Task: estimate the DFT-PBEsol result for LaNiIn2 in Cmmm (+0.75% shear strain between [001] and [100]).
Answer: average distance from each atom to its closest neighbor 2.739 angstrom, shortest In–neighbor distance in the first coordination shell 2.502 angstrom and longest In bond length in the first coordination shell 2.796 angstrom

Task: estimate the DFT-r2SCAN result for LiZnAuSn in F4̄3m (with the lattice vectors of LiScAuSn).
Answer: average distance from each atom to its closest neighbor 2.885 angstrom and mean bond length between the Zn site and its 8 nearest neighbours 2.885 angstrom